Relaxed structures from a DFT study of these cases:
- C on O's site with added H near the interface of amorphous Al2O3 on amorphous In3GaZn2O8
- C on O's site near the interface of amorphous Al2O3 on amorphous In3GaZn2O8

They can include metastable forms and reference structures, such as a clean host or a free molecule. Learned potentials proposed many of the starting structures, and made any amorphous part.

A periodic cell (Al52CGa10In30O157Zn20, charge +4), relaxed in r2SCAN:
270
Lattice="11 0 0 0 11 0 0 0 26.1985" pbc="T T T"
O 0.328 10.146 0.219
In 8.29 3.427 0.333
O 7.511 9.415 0.316
In 2.532 3.636 0.644
Zn 3.538 0.264 0.695
O 5.58 7.059 0.674
Zn 6.788 0.145 0.808
O 9.225 5.103 1.043
Ga 5.714 5.161 1.066
In 3.483 7.402 1.101
In 9.388 9.213 1.146
O 5.962 3.095 1.205
O 1.333 7.825 1.203
In 10.93 6.27 1.27
O 3.832 5.139 1.444
Zn 10.968 2.225 1.559
O 9.109 2.14 1.742
O 3.284 9.626 1.691
O 3.388 1.899 1.852
Zn 1.338 9.738 2.007
O 9.38 7.495 2.436
O 1.287 3.351 2.467
O 5.87 10.915 2.567
O 0.784 0.629 2.666
Zn 8.458 5.623 2.716
In 5.308 1.998 2.845
O 6.52 5.52 2.824
O 8.868 10.455 2.786
O 3.997 7.242 3.172
Ga 2.238 1.65 3.332
Zn 4.086 5.103 3.399
In 4.277 9.514 3.512
Zn 8.833 2.56 3.563
O 0.539 6.41 3.554
Ga 10.361 10.933 3.744
O 0.268 9.285 3.786
O 7.119 1.836 4.023
O 9.418 4.354 4
Ga 10.187 7.651 4.136
O 3.461 0.399 4.216
In 0.624 4.366 4.221
Zn 2.337 7.071 4.229
O 4.685 3.442 4.284
In 7.259 10.565 4.255
In 6.406 6.696 4.579
O 5.94 8.903 4.729
O 2.587 5.228 4.788
O 10.078 1.364 4.888
O 1.772 2.535 4.945
O 8.515 6.998 5.043
O 3.033 8.648 5.235
Zn 1.236 9.25 5.539
O 8.943 9.93 5.632
In 6.276 2.614 5.778
O 6.792 4.7 5.864
In 3.268 3.712 5.979
In 8.861 4.759 6.03
O 10.938 7.869 5.997
Zn 3.448 0.334 6.152
O 6.782 0.502 6.227
Zn 0.715 1.631 6.193
O 10.982 4.476 6.308
O 5.238 6.63 6.307
In 8.932 0.797 6.643
O 4.354 2.015 6.628
In 4.666 8.481 6.622
O 1.516 10.75 6.687
O 8.277 2.812 6.924
Zn 0.138 6.241 6.87
In 8.78 8.267 6.929
Zn 5.925 5.334 7.572
O 9.262 6.283 7.619
O 4.294 10.234 7.606
O 10.769 1.213 7.849
O 4.206 4.495 7.837
O 1.985 3.256 7.869
O 6.901 8.63 8.015
In 6.338 10.748 8.147
Ga 0.523 10.478 8.255
O 10.188 9.142 8.594
O 8.318 0.428 8.678
In 4.023 2.541 8.665
Zn 2.559 5.082 8.723
O 3.349 7.915 8.794
O 5.947 1.722 8.946
In 7.795 2.713 8.966
In 0.316 3.012 9.07
O 6.918 4.697 9.2
Zn 8.697 5.614 9.31
C 2.757 6.971 9.408
O 9.513 3.856 9.686
In 3.568 9.979 9.741
O 1.424 10.128 9.805
O 3.33 1.069 9.911
In 6.623 8.231 10.222
Ga 10.11 8.27 10.234
O 5.712 10.124 10.156
O 8.449 7.295 10.327
O 1.771 4.131 10.384
In 9.205 0.288 10.516
O 10.816 1.608 10.611
O 5.353 6.591 10.682
O 2.557 7.088 10.673
Zn 1.603 0.806 10.803
O 4.64 3.295 10.753
Zn 5.669 1.4 10.857
O 7.837 1.845 11.024
In 6.055 4.723 11.198
O 10.777 6.871 11.175
O 9.774 9.619 11.539
Ga 3.002 3.318 11.609
In 9.357 2.975 11.868
In 1.274 5.677 11.911
O 3.616 9.578 11.929
Zn 9.088 6.329 12.145
In 4.284 7.477 12.194
O 2.161 1.855 12.333
O 7.853 4.764 12.346
O 10.678 4.351 12.466
O 6.177 8.484 12.484
O 3.16 4.889 12.596
O 5.301 1.179 12.683
Zn 5.416 10.285 12.788
O 10.054 1.471 13.277
Ga 9.947 9.101 13.347
O 8.774 7.671 13.5
Ga 0.88 1.583 13.62
In 2.449 9.516 13.639
O 0.628 8.465 13.749
O 5.66 4.041 13.76
O 3.388 7.583 13.974
Ga 5.902 2.176 14.063
O 0.949 5.784 14.085
Al 7.529 4.416 14.15
Al 10.916 4.403 14.217
O 7.704 2.607 14.33
Zn 3.852 4.716 14.355
O 1.39 0.081 14.495
In 7.035 8.383 14.468
O 6.303 10.35 14.589
O 0.912 3.049 14.692
O 9.306 4.782 14.788
O 9.432 10.066 14.834
Al 0.741 7.217 15.019
In 9.094 1.194 15.192
O 7.162 5.854 15.234
O 3.049 9.463 15.675
O 5.257 1.666 15.765
O 4.025 5.858 15.909
Al 8.869 6.154 15.919
O 10.2 7.354 15.879
Al 3.627 7.728 15.882
O 5.566 7.766 15.928
Al 6.094 0.092 16.165
O 3.006 3.624 16.185
O 1.926 6.994 16.258
Al 9.73 9.057 16.313
Al 1.822 10.613 16.255
Al 5.733 5.949 16.408
Al 1.187 2.751 16.479
O 8.049 8.441 16.532
O 10.339 2.203 16.606
O 7.759 0.479 16.71
Al 2.324 5.271 16.693
O 2.022 1.248 16.825
Al 4.522 2.918 16.872
O 0.278 9.812 16.901
O 0.603 4.423 16.961
O 5.751 4.224 17.091
O 5.469 9.937 17.346
O 8.817 5.191 17.394
Al 9.737 3.647 17.465
Al 6.513 8.366 17.459
O 8.014 2.922 17.853
O 6.591 6.466 17.941
O 3.847 7.838 17.858
Al 7.239 4.502 18.088
O 2.574 10.341 18.149
Al 7.875 1.254 18.318
Al 4.077 9.497 18.344
O 4.202 2.082 18.365
O 2.51 5.365 18.442
Al 0.812 9.684 18.649
Al 2.514 1.209 18.674
O 1.383 2.657 18.759
Al 2.692 7.035 18.937
O 6.45 0.64 19.166
O 10.158 3.56 19.23
Al 1.099 4.444 19.152
O 1.308 8.07 19.155
O 6.809 8.622 19.208
O 10.122 9.145 19.232
O 9.309 0.915 19.319
O 0.785 0.273 19.545
Al 10.86 1.904 19.549
O 10.995 5.803 19.489
Al 7.191 6.885 19.678
O 7.489 4.82 19.844
Al 5.054 1.611 19.902
Al 10.65 7.505 19.933
Al 9.399 5.112 20.073
O 8.894 6.886 20.079
O 4.505 9.439 20.129
Al 9.444 10.392 20.245
O 3.354 0.957 20.336
Al 6.358 10.052 20.299
O 3.403 6.835 20.531
O 5.878 2.918 20.901
O 1.815 4.354 20.909
O 5.902 6.459 20.85
O 7.952 10.244 21.084
O 0.41 1.958 21.275
Al 6.082 4.717 21.306
Al 4.782 7.827 21.278
O 5.539 0.441 21.392
Al 0.92 0.234 21.467
Al 3.775 10.578 21.46
Al 2.933 5.545 21.634
O 0.158 7.473 21.645
O 2.08 9.891 21.556
O 10.394 10.412 21.714
O 9.763 4.706 21.769
O 6.129 8.828 21.938
Al 1.365 3.127 22.111
Al 6.396 1.791 22.234
O 4.343 4.613 22.198
Al 1.709 8.195 22.406
Al 0.154 5.801 22.608
O 3.616 8.271 22.606
Al 7.553 9.503 22.637
O 8.096 2.16 22.707
O 7.142 4.803 22.82
O 1.919 6.35 22.819
Al 8.701 3.889 22.937
O 2.777 2.415 22.958
O 3.954 10.911 23.302
O 0.973 0.47 23.416
O 0.705 4.088 23.377
Al 10.425 9.967 23.404
Al 4.111 3.437 23.522
O 8.975 8.836 23.461
O 5.555 2.402 23.683
O 7.015 10.93 23.655
Al 2.623 0.884 23.861
O 0.745 8.847 23.89
O 10.16 5.997 24.045
O 4.991 6.359 24.147
Al 8.297 1.164 24.217
Al 4.098 7.815 24.223
Al 6.544 5.681 24.269
Al 5.359 10.687 24.355
O 9.768 0.254 24.538
Al 9.269 7.383 24.495
O 9.267 3.542 24.591
O 7.568 7.032 24.874
O 5.341 8.998 24.858
Al 10.968 4.054 24.964
Al 0.453 0.675 25.294
O 3.97 3.356 25.307
O 2.779 7.997 25.368
O 2.28 0.709 25.539
Al 5.649 2.554 25.607
O 6.544 4.501 25.603
O 7.412 1.708 25.653
Al 1.019 8.503 25.653
O 5.159 0.686 25.83
O 0.322 2.391 25.823
O 10.226 7.848 25.919
Al 6.526 8.117 25.857
O 0.966 4.932 26.179

A periodic cell (Al52CGa10In30O157Zn20, charge +4), relaxed in r2SCAN:
270
Lattice="11 0 0 0 11 0 0 0 26.1985" pbc="T T T"
O 0.325 10.133 0.211
In 8.277 3.47 0.346
O 7.506 9.445 0.29
Zn 3.555 0.293 0.709
In 2.539 3.695 0.657
O 5.576 7.085 0.672
Zn 6.812 0.189 0.802
O 9.157 5.146 1.11
Ga 5.718 5.195 1.096
In 3.484 7.422 1.105
In 9.377 9.217 1.128
O 5.964 3.15 1.209
O 1.329 7.809 1.198
In 10.897 6.264 1.271
O 3.833 5.177 1.467
Zn 10.989 2.308 1.553
O 3.281 9.643 1.7
O 3.388 1.946 1.839
O 9.136 2.218 1.758
Zn 1.336 9.753 1.984
O 9.346 7.525 2.437
O 5.849 0.012 2.515
O 1.283 3.444 2.462
O 0.811 0.678 2.617
O 8.849 10.532 2.697
In 5.301 2.061 2.848
Zn 8.399 5.681 2.785
O 6.462 5.574 2.888
O 3.957 7.254 3.196
Ga 2.244 1.705 3.31
Zn 4.103 5.154 3.446
O 0.491 6.404 3.523
In 4.273 9.556 3.52
Ga 10.347 0.009 3.644
Zn 8.859 2.647 3.577
O 0.212 9.328 3.703
O 7.132 1.921 3.999
O 9.446 4.425 4.097
Zn 2.239 7.075 4.112
Ga 10.147 7.667 4.128
O 3.479 0.452 4.23
In 7.245 10.602 4.174
O 4.644 3.48 4.309
In 0.625 4.412 4.302
O 5.986 8.931 4.519
In 6.35 6.831 4.658
O 10.092 1.421 4.809
O 1.766 2.618 4.881
O 2.586 5.305 4.895
O 8.479 7.021 5.043
O 2.864 8.653 5.158
Zn 1.069 9.311 5.48
O 8.918 9.98 5.565
In 6.275 2.736 5.722
O 6.733 4.865 5.883
O 10.861 7.861 5.94
O 6.721 0.517 6.141
In 3.198 3.733 6.076
In 8.869 4.925 6.085
Zn 3.52 0.437 6.171
Zn 0.799 1.674 6.174
In 8.896 0.88 6.516
O 0.008 4.558 6.559
O 5.475 7.008 6.612
O 1.578 10.79 6.57
O 4.453 2.105 6.666
O 8.217 2.91 6.822
In 3.966 8.259 6.819
In 8.824 8.332 6.877
Zn 0.311 6.381 7.226
Zn 5.884 5.393 7.598
O 10.681 1.266 7.72
O 2.064 2.662 7.689
O 9.258 6.396 7.665
O 4.222 10.145 7.707
O 4.094 4.642 7.921
In 6.32 10.699 8.02
Ga 0.595 10.663 8.127
O 7.274 8.776 8.333
O 8.227 0.573 8.531
O 2.673 7.676 8.522
O 10.156 9.488 8.584
In 3.993 2.586 8.725
In 0.34 3.311 8.698
C 1.453 7.282 8.652
In 7.759 2.732 8.877
O 5.9 1.714 8.97
O 6.88 4.713 9.213
Zn 8.669 5.616 9.294
Zn 3.278 5.295 9.514
O 9.474 3.852 9.577
O 1.541 10.296 9.635
O 0.938 7.485 9.831
In 3.61 10.145 9.838
O 1.601 4.424 9.954
Ga 10.322 8.365 10.052
O 5.755 10.2 10.147
In 9.378 0.241 10.174
O 3.393 1.236 10.239
O 10.822 1.714 10.402
O 8.881 7.246 10.444
In 6.967 8.419 10.377
O 4.471 3.521 10.668
Zn 1.468 0.896 10.751
Zn 6.115 1.092 10.804
O 7.968 1.708 10.975
O 3.306 6.266 11.165
In 6.078 4.557 11.27
O 6.249 6.615 11.294
O 9.962 9.621 11.427
In 9.518 2.93 11.705
Ga 3.596 2.311 11.911
O 3.661 9.538 11.91
In 1.745 5.093 11.954
Zn 8.312 6.445 12.189
In 4.539 7.515 12.235
O 7.956 4.55 12.33
O 10.889 4.222 12.401
O 2.205 1.108 12.502
O 6.327 8.844 12.494
O 5.189 1.385 12.576
O 2.995 3.72 12.939
Zn 5.257 10.416 12.862
O 10.063 1.446 13.258
Ga 9.998 9.095 13.252
O 8.721 7.749 13.449
O 0.635 8.306 13.567
In 2.408 9.495 13.608
Ga 0.867 1.397 13.708
O 5.742 4.005 13.707
O 3.491 7.638 13.948
Ga 5.925 2.155 14.14
Al 7.62 4.3 14.137
O 1.159 5.602 14.09
Al 0.022 4.271 14.155
O 7.706 2.518 14.408
Zn 3.854 4.497 14.406
In 7.142 8.679 14.522
O 6.224 10.6 14.579
O 1.161 10.848 14.615
O 0.9 2.882 14.747
O 9.406 4.68 14.719
O 9.389 9.991 14.767
Al 0.784 7.101 14.885
In 9.142 1.153 15.2
O 7.246 5.749 15.199
O 3.094 9.465 15.646
O 10.213 7.287 15.742
O 5.203 1.72 15.81
O 4.074 5.831 15.809
Al 8.946 6.025 15.841
Al 3.669 7.716 15.813
O 5.652 7.776 15.858
Al 6.058 0.173 16.246
O 2.989 3.614 16.245
O 1.943 6.994 16.177
Al 5.79 5.944 16.325
Al 9.783 8.988 16.26
Al 1.821 10.528 16.294
Al 1.199 2.694 16.541
O 8.084 8.529 16.542
Al 2.294 5.269 16.646
O 7.752 0.488 16.71
O 10.342 2.126 16.678
O 2.05 1.18 16.822
Al 4.503 2.961 16.942
O 0.581 4.394 16.936
O 0.27 9.729 16.934
O 5.754 4.239 17.093
O 5.472 9.918 17.332
O 8.848 5.158 17.359
Al 6.548 8.353 17.446
Al 9.753 3.612 17.466
O 3.873 7.798 17.813
O 8.017 2.914 17.858
O 6.633 6.472 17.89
Al 7.256 4.503 18.065
O 2.576 10.279 18.154
Al 7.888 1.247 18.326
Al 4.09 9.452 18.331
O 4.2 2.073 18.398
O 2.497 5.36 18.397
Al 2.512 1.162 18.681
O 1.387 2.638 18.704
Al 0.812 9.646 18.679
Al 2.715 7.013 18.916
O 6.446 0.627 19.149
Al 1.104 4.431 19.136
O 1.321 8.03 19.15
O 10.172 3.542 19.229
O 6.814 8.609 19.2
O 9.315 0.897 19.329
O 10.144 9.128 19.283
O 0.807 0.266 19.526
Al 10.865 1.883 19.53
O -0.001 5.783 19.486
Al 7.2 6.868 19.66
O 7.495 4.817 19.82
Al 5.056 1.594 19.924
Al 10.655 7.482 19.937
Al 9.404 5.093 20.066
O 8.902 6.869 20.062
O 4.509 9.415 20.118
O 3.349 0.927 20.343
Al 6.357 10.036 20.294
Al 9.44 10.38 20.262
O 3.423 6.813 20.51
O 5.914 6.448 20.836
O 5.89 2.905 20.911
O 1.837 4.333 20.882
O 7.944 10.242 21.086
O 0.432 1.954 21.25
Al 6.086 4.707 21.307
Al 4.791 7.808 21.276
O 5.542 0.428 21.386
Al 0.929 0.233 21.468
O 2.067 9.872 21.542
Al 3.772 10.544 21.464
Al 2.936 5.536 21.62
O 0.149 7.467 21.646
O 10.392 10.432 21.721
O 9.765 4.691 21.757
O 6.129 8.822 21.937
Al 1.371 3.126 22.099
O 4.347 4.611 22.191
Al 6.406 1.775 22.252
Al 1.698 8.189 22.402
Al 0.14 5.801 22.603
O 3.611 8.275 22.588
Al 7.54 9.52 22.646
O 8.103 2.178 22.716
O 7.144 4.817 22.819
O 1.914 6.34 22.799
Al 8.706 3.91 22.949
O 2.776 2.421 22.962
O 3.952 10.912 23.295
O 0.98 0.47 23.41
O 0.697 4.087 23.36
Al 10.425 9.98 23.408
Al 4.111 3.445 23.522
O 8.967 8.861 23.464
O 7.008 10.968 23.645
O 5.554 2.412 23.685
Al 2.627 0.887 23.863
O 0.737 8.844 23.886
O 10.11 6.004 24.004
O 4.988 6.383 24.12
Al 8.312 1.197 24.232
Al 4.097 7.838 24.213
Al 6.537 5.703 24.263
Al 5.355 10.718 24.362
O 9.774 0.267 24.545
Al 9.255 7.397 24.484
O 9.272 3.537 24.603
O 5.337 9.023 24.849
O 7.555 7.056 24.868
Al 10.986 4.004 24.956
Al 0.465 0.662 25.305
O 3.964 3.386 25.306
O 2.779 8.006 25.362
O 2.288 0.68 25.537
Al 5.647 2.591 25.61
O 6.537 4.527 25.597
Al 1.015 8.491 25.65
O 7.417 1.735 25.666
O 5.155 0.724 25.823
O 0.344 2.38 25.811
O 10.22 7.838 25.911
Al 6.52 8.143 25.853
O 0.931 4.936 26.162

A periodic cell (Al52CGa10In30O157Zn20, charge +4), relaxed in r2SCAN:
270
Lattice="11 0 0 0 11 0 0 0 26.1985" pbc="T T T"
O 0.35 10.143 0.222
In 8.306 3.424 0.333
O 7.532 9.406 0.315
In 2.543 3.626 0.633
Zn 3.558 0.266 0.689
O 5.598 7.049 0.668
Zn 6.816 0.145 0.791
O 9.266 5.086 1.046
Ga 5.732 5.151 1.062
In 3.502 7.389 1.097
In 9.412 9.211 1.137
O 5.973 3.09 1.198
O 1.357 7.826 1.21
In 10.96 6.268 1.273
O 3.848 5.129 1.437
Zn 10.982 2.237 1.568
O 9.124 2.148 1.748
O 3.298 9.624 1.674
O 3.395 1.905 1.84
Zn 1.355 9.745 2.007
O 9.409 7.488 2.426
O 1.301 3.36 2.482
O 5.883 10.918 2.542
O 0.797 0.629 2.674
Zn 8.496 5.614 2.715
In 5.312 1.996 2.833
O 6.56 5.506 2.802
O 8.89 10.464 2.76
O 4.023 7.229 3.165
Ga 2.244 1.668 3.323
Zn 4.083 5.1 3.389
In 4.298 9.526 3.479
Zn 8.858 2.585 3.564
O 0.57 6.415 3.562
O 0.282 9.282 3.784
Ga 10.366 10.929 3.751
O 7.138 1.847 3.99
O 9.449 4.368 4.032
Ga 10.217 7.647 4.123
O 3.494 0.424 4.19
Zn 2.367 7.074 4.229
In 7.275 10.576 4.211
O 4.703 3.447 4.275
In 0.643 4.379 4.251
In 6.423 6.672 4.553
O 5.969 8.896 4.673
O 2.608 5.232 4.799
O 10.098 1.387 4.871
O 1.794 2.545 4.949
O 8.544 7.008 5.024
O 3.056 8.677 5.194
Zn 1.257 9.253 5.532
O 8.977 9.963 5.568
In 6.299 2.631 5.742
O 6.823 4.72 5.812
In 3.301 3.711 5.974
O 10.958 7.88 6.018
Zn 3.458 0.341 6.122
In 8.886 4.784 6.069
O 6.78 0.51 6.178
Zn 0.727 1.64 6.184
O 5.219 6.617 6.268
O 0.009 4.513 6.359
In 4.73 8.512 6.533
In 8.932 0.816 6.604
O 4.387 2.01 6.622
O 1.524 10.764 6.667
In 8.824 8.287 6.847
O 8.267 2.824 6.905
Zn 0.136 6.275 6.97
Zn 5.959 5.324 7.519
O 4.289 10.231 7.573
O 9.236 6.328 7.653
O 10.76 1.218 7.828
O 4.236 4.485 7.84
O 6.848 8.661 7.753
O 2.021 3.182 7.865
In 6.293 10.827 8.105
Ga 0.54 10.502 8.24
O 8.275 0.44 8.603
O 10.113 9.268 8.612
In 3.998 2.517 8.655
Zn 2.589 5.086 8.709
O 3.369 7.897 8.776
O 5.946 1.765 8.981
In 7.82 2.724 8.963
In 0.345 2.973 9.071
O 7.032 4.76 9.122
C 2.749 6.973 9.397
Zn 9.045 5.655 9.473
O 9.549 3.782 9.68
In 6.476 8.085 9.747
In 3.586 9.905 9.739
O 1.474 10.153 9.768
O 3.474 1.003 9.973
O 5.739 9.991 10.076
Ga 10.07 8.242 10.186
O 1.78 4.149 10.338
O 8.322 7.406 10.335
In 9.246 0.193 10.379
O 10.791 6.604 10.358
O 10.867 1.51 10.58
O 5.282 6.586 10.561
O 2.511 7.123 10.653
Zn 1.69 0.814 10.814
O 4.584 3.317 10.756
Zn 5.498 1.39 10.851
O 7.904 1.77 10.98
In 6.052 4.711 10.986
O 9.851 9.571 11.516
Ga 2.966 3.446 11.645
In 1.073 5.718 11.736
In 9.404 2.82 11.869
O 3.722 9.49 11.934
Zn 7.895 6.914 12.203
In 4.272 7.337 12.211
O 2.209 1.918 12.327
O 7.622 4.956 12.346
O 10.796 4.13 12.37
O 3.129 5.035 12.585
O 6.232 8.183 12.629
O 5.378 1.056 12.67
Zn 5.511 10.136 12.747
O 10.136 1.403 13.315
Ga 9.983 9.193 13.364
Ga 0.953 1.611 13.64
O 8.795 7.788 13.595
O 0.663 8.519 13.711
In 2.536 9.513 13.655
O 5.599 3.958 13.902
O 0.784 5.868 13.877
Ga 5.904 2.107 14.049
O 3.427 7.587 14.008
Al 7.458 4.409 14.105
Al 10.902 4.391 14.094
O 7.726 2.586 14.201
Zn 3.842 4.733 14.355
O 1.504 0.109 14.493
In 7.058 8.421 14.629
O 6.285 10.346 14.595
O 0.941 3.107 14.693
O 9.296 4.727 14.7
Al 0.72 7.221 14.944
O 9.483 10.105 14.883
In 9.105 1.219 15.195
O 7.183 5.852 15.238
O 3.063 9.44 15.712
O 5.265 1.643 15.77
O 4.049 5.849 15.941
Al 8.923 6.066 15.853
O 10.188 7.345 15.856
Al 3.627 7.702 15.901
O 5.581 7.755 16.008
Al 6.094 0.084 16.186
O 3.018 3.618 16.201
O 1.905 6.922 16.172
Al 9.756 9.056 16.342
Al 1.85 10.613 16.269
Al 5.76 5.939 16.433
Al 1.204 2.76 16.471
O 10.362 2.208 16.598
O 8.06 8.55 16.613
O 7.753 0.514 16.701
Al 2.349 5.256 16.723
O 2.022 1.253 16.84
Al 4.551 2.916 16.866
O 0.313 9.796 16.913
O 0.631 4.404 17.032
O 5.78 4.216 17.113
O 8.849 5.165 17.36
O 5.481 9.932 17.38
Al 9.767 3.63 17.49
Al 6.535 8.364 17.518
O 8.043 2.918 17.875
O 3.815 7.831 17.868
O 6.635 6.452 17.967
Al 7.274 4.501 18.096
O 2.587 10.352 18.166
Al 7.89 1.249 18.326
O 4.226 2.079 18.364
Al 4.078 9.487 18.357
O 2.531 5.367 18.466
Al 2.539 1.216 18.682
Al 0.829 9.68 18.665
O 1.405 2.641 18.81
Al 2.701 7.028 18.978
Al 1.107 4.435 19.149
O 6.472 0.63 19.179
O 1.322 8.068 19.179
O 10.135 9.133 19.238
O 9.326 0.906 19.324
O 10.177 3.551 19.256
O 6.816 8.602 19.258
O 0.007 5.799 19.497
O 0.787 0.256 19.573
Al 10.879 1.893 19.575
Al 7.216 6.865 19.709
Al 5.074 1.603 19.902
O 7.523 4.814 19.856
Al 10.665 7.5 19.951
Al 9.424 5.104 20.1
O 8.916 6.88 20.117
O 4.517 9.427 20.143
O 3.379 0.951 20.339
Al 6.372 10.046 20.321
Al 9.463 10.385 20.253
O 3.426 6.827 20.558
O 5.901 2.908 20.903
O 1.821 4.358 20.925
O 5.92 6.443 20.872
O 7.971 10.239 21.096
O 0.414 1.946 21.303
Al 6.098 4.701 21.317
Al 4.806 7.819 21.297
O 5.556 0.43 21.402
Al 0.928 0.222 21.483
Al 3.789 10.571 21.467
O 2.095 9.886 21.569
Al 2.952 5.534 21.654
O 0.185 7.457 21.662
O 10.405 10.395 21.73
O 9.79 4.697 21.791
O 6.149 8.821 21.959
Al 1.379 3.121 22.119
Al 6.418 1.779 22.236
O 4.361 4.595 22.204
Al 1.732 8.188 22.421
Al 0.188 5.789 22.624
O 3.636 8.274 22.616
Al 7.58 9.493 22.648
O 8.117 2.146 22.71
O 7.163 4.788 22.824
O 1.948 6.345 22.842
Al 8.719 3.871 22.942
O 2.792 2.396 22.956
O 3.969 10.902 23.309
O 0.983 0.454 23.432
O 0.736 4.081 23.391
Al 10.448 9.962 23.421
Al 4.127 3.416 23.52
O 9 8.824 23.474
O 5.576 2.389 23.682
O 7.038 10.919 23.663
Al 2.636 0.871 23.864
O 0.767 8.839 23.9
O 10.199 5.979 24.072
O 5.017 6.358 24.137
Al 8.316 1.155 24.222
Al 4.12 7.809 24.228
Al 6.566 5.674 24.268
Al 5.378 10.678 24.354
Al 9.297 7.369 24.503
O 9.784 0.248 24.555
O 9.285 3.533 24.595
O 7.594 7.019 24.878
O 5.361 8.992 24.864
Al 10.978 4.076 24.969
Al 0.468 0.681 25.305
O 3.988 3.349 25.302
O 2.8 7.988 25.372
O 2.294 0.717 25.544
Al 5.665 2.546 25.604
O 6.565 4.494 25.601
O 7.43 1.702 25.656
Al 1.044 8.499 25.66
O 5.177 0.681 25.826
O 0.342 2.401 25.834
O 10.253 7.842 25.922
Al 6.549 8.107 25.856
O 0.996 4.939 26.181
